Calculated properties

N₂V₃(101) (Pmn2₁, #31) by PBEsol => surface formation energy 2.68 J m⁻²
MgSnP2 (I-42d), temperature: 300 by Boltzmann equation in PET-MAD, on a structure that the potential relaxed and DFT didn't => proportion of lattice thermal conductivity due to interband phonon tunnelling at 300 K (Boltzmann transport, machine-learned interatomic potential) 0.84 %, Γ_4ph/Γ_total of heat-carrying modes (300 K, BTE, ML potential) 7.8 %, phonon MFP at 50% of cumulative κL at 300 K from the Boltzmann transport equation with an MLIP 214.2 nm, lattice thermal conductivity along the a axis at 300 K from the Boltzmann transport equation with a machine learning interatomic potential 15.91 W/(m K), κ_lat along the b axis at 300 K from the phonon Boltzmann equation with a machine-learned potential 15.91 W/(m K), phonon thermal conductivity along the c axis at 300 K from the BTE with an ML potential 17.03 W/(m K)
As₂BaO₆ (C2/c, #15) by r2SCAN => cell volume per atom 14.3 A^3/atom
Al₄O₁₅Sr₆Y₂ (C2, #5) by r2SCANh => optical permittivity ε_opt 3.14, frequency of the softest optical mode at the Brillouin-zone center 59 1/cm, maximum phonon frequency ω_max at Γ (with NAC) 937 1/cm
Mn3PaO6 (P1) by r2SCAN => formation energy -2.58 eV atom⁻¹
Al2GeSe (I-42d) by PBEsol, with HSE06's band energies => acoustic-mode share of the resistance to electron transport, to the nearest 5 percent 10 %, electron transport lifetime τtr 65 fs, μe (best axis, full e–ph matrix elements) 290 cm²/(V s), n-type Seebeck coefficient magnitude predicted by that model for 10¹⁸ carriers/cm³ 380 uV/K, DOS effective mass m*d of electrons with HSE06 band energies 0.59 mₑ, percentage of hole resistivity due to acoustic phonon scattering (rounded to the nearest 5%) 15 %
N₆WZr₃ (Cmc2₁, #36) by a photodiode's simulation (drift-diffusion, with HSE06's gap and AMSET on r2SCAN's bands) => bandwidth-efficiency product 0.00 GHz, QE at 430 nm 0.00 %
Nb8Mo (Fmmm) by r2SCAN+rVV10, from the optical spectrum => Drude plasma frequency 6.81 eV
CdHgMg₂Se₄ (I4̄2m, #121) by r2SCAN+rVV10 => ρ 5.16 g/cm³, energy relative to the most stable decomposition products 23 meV per atom, E_coh 3.01 eV atom⁻¹
CoNi₂O₈P₂ (P2₁, #4) by r2SCAN+U => total magnetic moment per atom 0.00 μB/atom
BCo₃O₅ ludwigite by r2SCAN+U => ρ 5.36 g/cm³, energy relative to the most stable decomposition products 27 meV per atom
Hg₃S₄Tl₂ (C2/c, #15) by r2SCAN+rVV10 => total magnetic moment per atom 0.00 μB/atom
Sc3Ir2 (I4/mmm) by r2SCAN+rVV10 => ħω_p,a 2.61 eV, intraband plasma frequency for b-axis polarisation 2.61 eV, plasma energy along the c direction 4.99 eV, intraband plasma frequency maximised over crystal directions 4.99 eV
Mg2SeS (P-4m2) by r2SCAN => shear modulus 19 GPa, elastic modulus 52 GPa
Te₅TlY₅ (Cm, #8) by r2SCAN => ρ 6.04 g/cm³, energy relative to the most stable decomposition products 20 meV per atom, E_coh 4.54 eV atom⁻¹, DOS at the Fermi level 0.23 per eV per atom
A15 GeMo₃(210) (Pm3̄n, #223) by r2SCAN => surface formation energy 2.66 J m⁻²
AlPSeZn (R3m, #160) by HSE06, on the structure from HSEsol, of the electrons alone, at long wavelengths => n (HSE06) 2.572, HSE06 birefringence 0.028
AsSc₆Se₅ (C2/m, #12) by isotropic Eliashberg theory in r2SCAN => isotropic Eliashberg Tc 0.4 K
CsNdCdTe3 (Cmcm) by r2SCAN => bulk modulus B0 18 GPa
AsCdCsO₄(001) (P2₁/m, #11) by r2SCAN => surface formation energy 0.15 J m⁻²
C₂GaZr₄ (Cmcm, #63) by r2SCAN => proportion of the positive part of the thermal expansion coefficient α at 300 K cancelled by phonons with Grüneisen parameter γ < 0, from the r2SCAN functional 0.00 %, mean linear thermal expansion coefficient at 300 K within the full quasi-harmonic approximation (r2SCAN) 6.6 ×10⁻⁶ K⁻¹
Sb₃Te₂ (P3̄m1, #164) by r2SCAN+rVV10, quasi-harmonic to first order => mean linear thermal expansivity at 300 K calculated with r2SCAN including London dispersion 15.2 ×10⁻⁶ K⁻¹, average linear thermal expansion coefficient from 300 to 1000 K calculated with r2SCAN 15.1 ×10⁻⁶ K⁻¹, average Grüneisen parameter at 300 K (r2SCAN) 1.10, αV BT (300 K, r²SCAN) 1.40 MPa/K
AgBiCl₆Cs₂ double perovskite(111) by r2SCAN+rVV10 (remark: may be polar) => surface formation energy 0.45 J m⁻²
C₃Ta₂Ti (Immm, #71) by r2SCAN => ρ 11.42 g/cm³, energy relative to the most stable decomposition products -3 meV per atom, E_coh 8.06 eV atom⁻¹, DOS at the Fermi level 0.29 per eV per atom